Calculated properties

With PBEsol ΔSCF on r2SCAN+rVV10 geometries, we obtain for a surface Co atom (bonded to 7 Si, and to Si of the adsorbate; 0.5 Å below the adsorbate-free surface's top heavy atom) beside reacted SiH2Cl2 (split into ClH2Si (on Co and Si) and Cl (on Co and Si)) on clean CoSi2(111) surface with Si–Co–Si trilayer termination (0.91 nm⁻² coverage) (remark: its lab check passed, but had no case like this; its calibration, in a metal, may not carry over; other products may be lower) a Co 2p3/2 core-electron binding energy (CEBE) from EF on a scale anchored to one measured line of 778.89 eV. Calculations on a surface Co atom (bonded to 12 Co; 1.9 Å below the surface's top heavy atom; one of 16 alike) of bare Co(0001) with RPBE ΔSCF on r2SCAN+rVV10 geometries (remark: its calibration, in a metal, may not carry over; about the mean of a spin-split line) yield a Co 2p3/2 core-electron binding energy (CEBE) from EF on a scale anchored to one measured line of 778.39 eV.